DFT results

CHGNet 0.3.0 (machine-learned potential) run on GeSi5 (No. 44), +1% uniaxial strain along [001] finished: strain energy = 0.296 meV atom⁻¹, longitudinal stress in uniaxial tension (+) or compression (−) = 0.464 GPa
PET-OMAD-S (machine-learned potential) run on ordered Sn0.5Si0.5O2 (No. 7), +4.5% biaxial strain in the (001) plane, other dimensions held finished: strain energy = 7.349 meV atom⁻¹, direction-averaged in-plane stress σ_ip (positive for tension) = 1.519 GPa
DFT (LDA) run on PbSbAsO6 (No. 149), +1.2% biaxial strain in the (0001) plane finished: strain energy = 3.578 meV atom⁻¹, direction-averaged in-plane stress σ_ip (positive for tension) = 3.662 GPa
optB88-vdW run on TiAsCl (P3m1), +3% biaxial strain in the (0001) plane, other dimensions held finished: strain energy = 14.13 meV atom⁻¹, direction-averaged in-plane stress σ_ip (positive for tension) = 3.217 GPa
PET-MAD-S 1.6 (machine-learned potential) run on ZrTaN2 (No. 187), -0.75% uniaxial strain along [11-20] finished: strain energy = 0.899 meV atom⁻¹, longitudinal stress in uniaxial tension (+) or compression (−) = -3.409 GPa
rigid-ion Morse (force field) run on Ba2TiSnO6 (No. 123), -3% biaxial strain in the (110) plane, other dimensions held finished: strain energy = 31.66 meV atom⁻¹, direction-averaged in-plane stress σ_ip (positive for tension) = -13.56 GPa
PET-OMAD-S (machine-learned potential) run on Mg2CdPI2Cl (No. 123), +1% uniaxial strain along [001] finished: strain energy = 0.666 meV atom⁻¹, longitudinal stress in uniaxial tension (+) or compression (−) = 0.815 GPa
SevenNet-0 (machine-learned potential) run on RuCo3Si8 (No. 166), +2.4% biaxial strain in the (0001) plane finished: strain energy = 4.312 meV atom⁻¹, direction-averaged in-plane stress σ_ip (positive for tension) = 1.981 GPa
DFT (PBEsol) run on Al2CS (No. 160), -1% uniaxial strain along [1-100] finished: strain energy = 0.910 meV atom⁻¹, longitudinal stress in uniaxial tension (+) or compression (−) = -1.891 GPa
PET-MAD-S 1.6 (machine-learned potential) run on C16 Zr2Ni (I4/mcm), -3% uniaxial strain along [100] finished: strain energy = 2.010 meV atom⁻¹, longitudinal stress in uniaxial tension (+) or compression (−) = -1.425 GPa
MACE-MPA-0 (machine-learned potential) run on GaAl2BP4 (Pm), +2% biaxial strain in the (001) plane finished: strain energy = 5.442 meV atom⁻¹, direction-averaged in-plane stress σ_ip (positive for tension) = 2.352 GPa
Stillinger-Weber (force field) run on Zn7S6Se (No. 44), -1% biaxial strain in the (001) plane finished: strain energy = 1.406 meV atom⁻¹, direction-averaged in-plane stress σ_ip (positive for tension) = -1.134 GPa
rVV10 run on Ge2Y2Te5 (No. 164), +0.75% biaxial strain in the (0001) plane finished: strain energy = 0.788 meV atom⁻¹, direction-averaged in-plane stress σ_ip (positive for tension) = 0.522 GPa
MACE-MPA-0+D3(BJ) (machine-learned potential) run on ordered Hf0.5Zr0.5O2 (No. 11), +2.25% shear strain between [001] and [010] finished: strain energy = 1.139 meV atom⁻¹, shearing stress (τ) = 1.398 GPa
optB86b-vdW run on Ge5Si (No. 44), +0.75% biaxial strain in the (001) plane finished: strain energy = 0.916 meV atom⁻¹, direction-averaged in-plane stress σ_ip (positive for tension) = 0.837 GPa
PET-OMat-S (machine-learned potential) run on Fe3CoB4 (No. 6), -2% uniaxial strain along [001] finished: strain energy = 2.747 meV atom⁻¹, longitudinal stress in uniaxial tension (+) or compression (−) = -5.602 GPa